Calculated properties

tetragonal La2 P1 Pd2 Pt4 (I4/mmm, No. 139)
functional: DFT (r2SCAN)
electrons per atom (filled shells, La 5d): 2.0
band centre from the Fermi level (filled shells, La 5d): -3.78 eV
electrons per atom (filled shells, La 4f): 0.2
band centre from the Fermi level (filled shells, La 4f): -3.00 eV
electrons per atom (filled shells, Pd 4d): 9.3
band centre from the Fermi level (filled shells, Pd 4d): -3.43 eV

monoclinic As1 Pd8 S2 (C2/m, No. 12)
functional: DFT (r2SCAN)
electrons per atom (filled shells, S 3p): 4.3
band centre from the Fermi level (filled shells, S 3p): -5.94 eV

tetragonal As1 Br2 N1 Zn4 (I-4, No. 82)
functional: DFT (r2SCAN)
electrons per atom (filled shells, N 2p): 4.9
band centre from the valence band top (filled shells, N 2p): -2.74 eV
electrons per atom (filled shells, Br 4p): 5.7
band centre from the valence band top (filled shells, Br 4p): -3.03 eV

monoclinic C4H10ClF2N (P21/c, No. 14)
functional: r²SCAN+rVV10
electrons per atom (filled shells, C 2p): 2.8
band centre from the valence band top (filled shells, C 2p): -5.06 eV
electrons per atom (filled shells, H 1s): 0.6
band centre from the valence band top (filled shells, H 1s): -5.18 eV
electrons per atom (filled shells, N 2p): 3.6
band centre from the valence band top (filled shells, N 2p): -6.94 eV

ScPt2Ga (Cmcm)
functional: DFT (r2SCAN)
electrons per atom (filled shells, Ga 4p): 2.3
band centre from the Fermi level (filled shells, Ga 4p): -3.84 eV

TiCu4ZnAl2 (P4/mmm)
functional: DFT (r2SCAN)
electrons per atom (filled shells, Al 3p): 3.0
band centre from the Fermi level (filled shells, Al 3p): -3.61 eV

Cs2VSe3 (Cmcm)
functional: r²SCAN+rVV10
electrons per atom (filled shells, Cs 5p): 6.0
band centre from the valence band top (filled shells, Cs 5p): -8.60 eV
electrons per atom (filled shells, V 3d): 3.7
band centre from the valence band top (filled shells, V 3d): -1.78 eV
electrons per atom (filled shells, Se 4p): 4.8
band centre from the valence band top (filled shells, Se 4p): -2.09 eV

Ba2TiGe2O8 (P4bm)
functional: DFT (r2SCAN)
electrons per atom (filled shells, Ba 5p): 5.9
band centre from the valence band top (filled shells, Ba 5p): -10.19 eV
electrons per atom (filled shells, Ti 3d): 2.0
band centre from the valence band top (filled shells, Ti 3d): -2.15 eV
electrons per atom (filled shells, Ge 4s): 0.5
band centre from the valence band top (filled shells, Ge 4s): -6.63 eV

monoclinic C1 P2 S3 Sc6 (C2/m, No. 12)
functional: DFT (r2SCAN)
electrons per atom (filled shells, S 3p): 4.8
band centre from the Fermi level (filled shells, S 3p): -4.93 eV

LaFeCo3B (P6/mmm)
functional: DFT (r2SCAN)
electrons per atom (filled shells, La 5d): 2.5
band centre from the Fermi level (filled shells, La 5d): -2.87 eV
electrons per atom (filled shells, La 4f): 0.3
band centre from the Fermi level (filled shells, La 4f): -1.80 eV
electrons per atom (filled shells, Fe 3d): 6.6
band centre from the Fermi level (filled shells, Fe 3d): -3.05 eV

orthorhombic As1 Rh1 Y1 (Pnma, No. 62)
functional: DFT (r2SCAN)
electrons per atom (filled shells, Y 4d): 2.2
band centre from the Fermi level (filled shells, Y 4d): -2.74 eV
electrons per atom (filled shells, Rh 4d): 8.4
band centre from the Fermi level (filled shells, Rh 4d): -2.56 eV
electrons per atom (filled shells, As 4s): 1.5
band centre from the Fermi level (filled shells, As 4s): -11.83 eV

K2Tl3Cl5 (C2/m)
functional: r²SCAN+rVV10
electrons per atom (filled shells, K 3p): 6.0
band centre from the valence band top (filled shells, K 3p): -12.00 eV
electrons per atom (filled shells, Tl 6s): 1.9
band centre from the valence band top (filled shells, Tl 6s): -3.35 eV
electrons per atom (filled shells, Tl 6p): 0.8
electrons per atom (filled shells, Cl 3p): 5.6

orthorhombic La1 Sc1 Zn3 (Cmcm, No. 63)
functional: DFT (r2SCAN)
electrons per atom (filled shells, Zn 3d): 9.9
band centre from the Fermi level (filled shells, Zn 3d): -7.31 eV

monoclinic Ba3 La1 Te6 Y2 (C2/m, No. 12)
functional: r²SCAN+rVV10
electrons per atom (filled shells, Te 5s): 1.7
band centre from the Fermi level (filled shells, Te 5s): -12.13 eV
electrons per atom (filled shells, Te 5p): 4.9
band centre from the Fermi level (filled shells, Te 5p): -3.85 eV

triclinic Na2In2(HPO4)4·H2O (P-1, No. 2)
functional: DFT (r2SCAN)
electrons per atom (filled shells, P 3p): 1.1
band centre from the valence band top (filled shells, P 3p): -4.96 eV
electrons per atom (filled shells, O 2p): 5.0
band centre from the valence band top (filled shells, O 2p): -2.74 eV

Ca2Sn3 (P4/mbm)
functional: DFT (r2SCAN)
electrons per atom (filled shells, Sn 5s): 1.6
band centre from the Fermi level (filled shells, Sn 5s): -7.06 eV
electrons per atom (filled shells, Sn 5p): 3.2
band centre from the Fermi level (filled shells, Sn 5p): -2.27 eV

Mg3In2Bi (P4/mmm)
functional: DFT (r2SCAN)
electrons per atom (filled shells, In 5s): 1.5
band centre from the Fermi level (filled shells, In 5s): -5.38 eV
electrons per atom (filled shells, In 5p): 2.8
band centre from the Fermi level (filled shells, In 5p): -2.93 eV
electrons per atom (filled shells, Bi 6s): 1.9
band centre from the Fermi level (filled shells, Bi 6s): -11.19 eV

orthorhombic Br1 Cl3 Cu1 Rb2 (Aea2, No. 41)
functional: r²SCAN+U+rVV10
electrons per atom (filled shells, Cl 3p): 5.7
band centre from the valence band top (filled shells, Cl 3p): -1.85 eV

orthorhombic Al1 C1 Ru2 Y1 (Cmcm, No. 63)
functional: DFT (r2SCAN)
electrons per atom (filled shells, Y 4d): 1.9
band centre from the Fermi level (filled shells, Y 4d): -2.78 eV
electrons per atom (filled shells, Ru 4d): 7.3
band centre from the Fermi level (filled shells, Ru 4d): -2.78 eV
electrons per atom (filled shells, Al 3p): 2.1
band centre from the Fermi level (filled shells, Al 3p): -2.88 eV

monoclinic C3 Cr2 In3 Ti4 (C2/c, No. 15)
functional: DFT (r2SCAN)
electrons per atom (filled shells, Ti 3d): 2.8
band centre from the Fermi level (filled shells, Ti 3d): -2.47 eV
electrons per atom (filled shells, Cr 3d): 5.0
band centre from the Fermi level (filled shells, Cr 3d): -2.35 eV
electrons per atom (filled shells, In 5s): 1.1
band centre from the Fermi level (filled shells, In 5s): -5.77 eV

Rb2Pt3S4 (Fmmm)
functional: r²SCAN+rVV10
electrons per atom (filled shells, Rb 4p): 6.0
band centre from the valence band top (filled shells, Rb 4p): -11.51 eV
electrons per atom (filled shells, Pt 5d): 8.7
band centre from the valence band top (filled shells, Pt 5d): -2.85 eV
electrons per atom (filled shells, S 3p): 4.6
band centre from the valence band top (filled shells, S 3p): -3.83 eV

tetragonal Cu1 Ga4 Ir1 (I41/amd, No. 141)
functional: DFT (r2SCAN)
electrons per atom (filled shells, Ir 5d): 8.1
band centre from the Fermi level (filled shells, Ir 5d): -2.96 eV
electrons per atom (filled shells, Cu 3d): 9.7
band centre from the Fermi level (filled shells, Cu 3d): -3.84 eV
electrons per atom (filled shells, Ga 4s): 1.1
band centre from the Fermi level (filled shells, Ga 4s): -6.67 eV

orthorhombic Sb3 Se1 Sn4 (Cmmm, No. 65)
functional: r²SCAN+rVV10
electrons per atom (filled shells, Sn 5s): 1.6
band centre from the Fermi level (filled shells, Sn 5s): -6.77 eV
electrons per atom (filled shells, Sn 5p): 2.2
electrons per atom (filled shells, Sb 5s): 1.6
band centre from the Fermi level (filled shells, Sb 5s): -9.30 eV
electrons per atom (filled shells, Sb 5p): 3.4

monoclinic Ca2 Rh2 Sn1 (C2/c, No. 15)
functional: DFT (r2SCAN)
electrons per atom (filled shells, Rh 4d): 8.7
band centre from the Fermi level (filled shells, Rh 4d): -2.05 eV
electrons per atom (filled shells, Sn 5s): 1.5
band centre from the Fermi level (filled shells, Sn 5s): -7.72 eV
electrons per atom (filled shells, Sn 5p): 3.1
band centre from the Fermi level (filled shells, Sn 5p): -2.90 eV